Computed values

[r²SCAN+rVV10] HfZrSe3S3 (#6): net magnetic moment μ = 0.00 Bohr magnetons per atom
[DFT (r2SCAN)] Ca3C3S (#4): net magnetic moment μ = 0.00 Bohr magnetons per atom
[r²SCAN+rVV10] silver thulium sulfide (AgTmS2) (#109) (remark: 4f moments left out): net magnetic moment μ = 0.00 Bohr magnetons per atom
[DFT (r2SCAN)] Ta3MoNi4Si4 (Pm): net magnetic moment μ = 0.00 Bohr magnetons per atom
[DFT (r2SCAN)] In2(CN2)3 (R-3c): net magnetic moment μ = 0.00 Bohr magnetons per atom
[rev-vdW-DF2] lithium hydride (Li4H3) (#160): net magnetic moment μ = 0.00 Bohr magnetons per atom
[hybrid DFT (HSE06)] lithium zinc indium sulfide (LiZn2InS4) (#121): net magnetic moment μ = 0.00 Bohr magnetons per atom
[DFT (r2SCAN)] sodium hafnium molybdenum oxide (Na4HfMo4O16) (#88): net magnetic moment μ = 0.00 Bohr magnetons per atom
[r²SCAN+rVV10] BaSbS2F (#7): net magnetic moment μ = 0.00 Bohr magnetons per atom
[r²SCAN+rVV10] B1 HfN: net magnetic moment μ = 0.00 Bohr magnetons per atom
[HSE06+D3] zirconium chloride (ZrCl2) (#194): net magnetic moment μ = 0.00 Bohr magnetons per atom
[r²SCAN+rVV10] 3R-NbS2 (R3m): net magnetic moment μ = 0.00 Bohr magnetons per atom